{"formula": "body-centered tetragonal indium metal", "case": "(100) surface, thickness t = 6.7 Å", "xc": "WC", "calculated VBM–CBM gap [eV]": 0.00, "measured": "bulk In (I4/mmm): band gap 0 eV (a metal, no gap)"}
{"formula": "ThCr2Si2-type Ni2BaAs2", "xc": "SevenNet-0 (machine-learned potential)", "ΔE_f [eV/atom]": -0.68}
{"formula": "Ir4C", "sg": "Pm-3m, No. 221", "xc": "PBE", "ρ [g/cm³]": 19.17, "avg. NN distance r_NN [Å]": 2.206, "a-axis length [Å]": 4.074, "average nearest-neighbor distance around Ir (CN = 2) [Å]": 2.248}
{"formula": "GaInAsSb", "sg": "Pm, No. 6", "xc": "HSE06+D3(BJ)", "calculated energy gap between occupied and unoccupied states [eV]": 0.108}
{"formula": "AlGaB2N4", "sg": "P3m1, No. 156", "case": "(11-20) surface, thickness t = 5.8 Å", "xc": "RPBE", "conduction band minimum below the vacuum level [eV]": 2.87}
{"formula": "Hf2SrBaO6", "sg": "I-42m, No. 121", "case": "(100) surface, thickness t = 8.8 Å", "xc": "PBE", "surface energy [J m⁻²]": 1.17}
{"formula": "Al10CuLiO16", "sg": "P2/m, No. 10", "xc": "MACE-MPA-0 (machine-learned potential)", "B_0 [GPa]": 205}
{"formula": "L10 iron platinum", "sg": "P4/mmm, No. 123", "case": "point defect Au(Pt), +1.6% equibiaxial strain parallel to (001), Au doping level 6.25%", "xc": "PBE", "density of electronic states g(E) within roughly 0.4 eV on either side of the Fermi level [states/eV per atom]": 0.777, "near-E_F spin polarization [%]": -52.40, "total spin moment per cell [μB]": 53.87, "largest atomic spin magnetic moment [μB]": 3.001}
{"formula": "Sn3CuAu2", "sg": "P-3m1, No. 164", "case": "(10-10) surface, thickness t = 11.1 Å", "xc": "r²SCAN", "workfunction [eV]": 4.46}
{"formula": "AlGa3N4", "sg": "Pm, No. 6", "xc": "PET-OMAD-S (machine-learned potential)", "B_0 [GPa]": 187}
{"formula": "Ni2CoFeV12", "sg": "Fm-3, No. 202", "xc": "LAK", "remark": "doubtful: it includes the strain energy of another functional's geometry", "formation energy referenced to the Pm-3 phases of V6CoNi and V6FeNi [meV per atom]": -2.970}
{"formula": "boron nitride (BN)", "sg": "Fmm2, No. 42", "case": "sheet, layer count 2", "xc": "HSE03", "calculated VBM–CBM gap [eV]": 5.20, "measured": "BN (hexagonal, P63/mmc): band gap 5.9 eV (monolayer, 298 K, approximate value)"}
{"formula": "ZnCuSe2", "sg": "R3m, No. 160", "case": "neutral point defect V(Se) (next to 3 Cu and 1 Zn), relative to the pure elements, supercell of 28 atoms", "xc": "PET-OMat-S (machine-learned potential)", "formation energy [eV]": 1.05}
{"formula": "AlGa2InP4", "sg": "Amm2, No. 38", "case": "neutral point defect In(Al), 32 atoms per supercell", "xc": "HSE06", "calculated width of the largest electronic gap close to E_F [eV]": 2.014, "calculated energy gap between occupied and unoccupied states [eV]": 2.014}
{"formula": "PtTiSe2Te2", "sg": "P3m1, No. 156", "case": "sheet, layer count 2", "xc": "r²SCAN+SOC", "remark": "doubtful", "workfunction [eV]": 5.07}
{"formula": "Fe4MnTa", "sg": "P63mc, No. 186", "xc": "MACE-MPA-0 (machine-learned potential)", "B_0 [GPa]": 140}
{"formula": "ReCoP", "sg": "Pnma", "case": "(010) surface, 5.6 Å film", "xc": "PBEsol", "density of electronic states g(E) within roughly 0.2 eV on either side of the Fermi level [states/eV per atom]": 1.091}
{"formula": "SnBi2PbO6", "sg": "R3, No. 146", "case": "point defect Zr(Bi) (site 2 of 2), 1 of 8 replaced", "xc": "WC", "calculated width of the largest electronic gap close to E_F [eV]": 2.045, "calculated energy gap between occupied and unoccupied states [eV]": 0.000}
{"formula": "VHf3O8", "sg": "C2/m, No. 12", "xc": "AM05", "largest atomic spin magnetic moment [μB]": 0.983}
{"formula": "aluminum orthoniobate (AlNbO4)", "sg": "Pbcn, No. 60", "case": "(010) surface, thickness t = 11.3 Å", "xc": "PBEsol", "conduction band minimum below the vacuum level [eV]": 4.09}
{"formula": "Mn2P2S3Te3", "sg": "Cm", "case": "sheet, 2 layers", "xc": "rev-vdW-DF2", "magnetic moment per atom [Bohr magnetons per atom]": 0.87}
{"formula": "CoFe4", "sg": "C2/m, No. 12", "case": "(100) surface, thickness t = 10.5 Å", "xc": "RPBE", "remark": "doubtful", "workfunction [eV]": 4.38}
{"formula": "MoSSe", "sg": "C2/m, No. 12", "case": "sheet, thickness 1 layer", "xc": "BLYP", "conduction band minimum below the vacuum level [eV]": 3.59}
{"formula": "TiGeSi", "sg": "C2/c, No. 15", "case": "(001) surface, thickness t = 10.7 Å", "xc": "r²SCAN", "workfunction [eV]": 3.88}